barium zirconium trisulfide in P63/mmc by r2SCAN+U → magnetic moment per atom 0.00 μB per atom
mercury(I) tungstate in C2/c by HSEsol → magnetic moment per atom 0.00 μB per atom
VRu3C in Pm-3m by DFT-r2SCAN → magnetic moment per atom 0.16 μB per atom
CeBiNTe2 in P4/nmm by DFT-r2SCAN → magnetic moment per atom 0.00 μB per atom
Ni2(SeO3)F2 in Pnma by r2SCAN+U → magnetic moment per atom 0.00 μB per atom
CdSb2Se2S2 in C2/m by r2SCAN+D4 → magnetic moment per atom 0.00 μB per atom
GaAlTe5 in I-4 by r2SCAN+rVV10 → magnetic moment per atom 0.00 μB per atom
CuCo3O4 in I4/mcm by r2SCAN+U → magnetic moment per atom 0.00 μB per atom
Na2HgSiO4 in I-42m by DFT-r2SCAN → magnetic moment per atom 0.00 μB per atom
KUS3 in Pnma by HSEsol → magnetic moment per atom 0.00 μB per atom
ScIn2S4 in P-3m1 by r2SCAN+rVV10 → magnetic moment per atom 0.00 μB per atom
Cu3GaTe4 in I-42m by r2SCAN+rVV10 → magnetic moment per atom 0.00 μB per atom